{"compound": "CuNi₂In", "space_group": "I4̄m2", "system": "on the lattice of PtNi2In", "method": "PBEsol", "magnetic moment [μB/atom]": 0.00}
{"compound": "Ir5CuAl4", "space_group": "P4/mmm", "method": "PBEsol+SOC", "D(E) averaged from about 0.2 eV below to about 0.2 eV above EF [states/eV per atom]": 0.300}